Computed values

CaVCrB6 (space group Imm2), biaxially strained by +0.8% in the (001) plane by r2SCAN -> volume 9.5 Å^3/atom
VWS2Se2 (space group P-3m1) by r²SCAN+D3(BJ) -> volume 19.0 Å^3/atom
In4Pd6SnPb (space group C2/m), biaxially strained by +0.5% in the (100) plane by PET-OMat-S (machine-learned potential) -> volume 19.0 Å^3/atom
H6SeSBr2 (space group R3m), +0.5% biaxial strain in the (0001) plane by rev-vdW-DF2 -> volume 15.7 Å^3/atom
Zr3Pd4In2 (space group P-3m1) by MACE-MPA-0 (machine-learned potential) -> volume 18.7 Å^3/atom
Ba2Ca2Hg4BiSb3 (space group Cm) by PET-MAD-S 1.6 (machine-learned potential) -> volume 31.4 Å^3/atom
CdZnSnSe4 (space group I-4) by PET-OMat-S (machine-learned potential) -> volume 28.5 Å^3/atom
Ag3ZrSe4 (space group Amm2) by PET-OMat-S (machine-learned potential) -> volume 28.0 Å^3/atom